Computed values

ScAu8Ga2 (space group C2/m), (001) surface, 19.4 Å film by PBEsol => work function 4.43 eV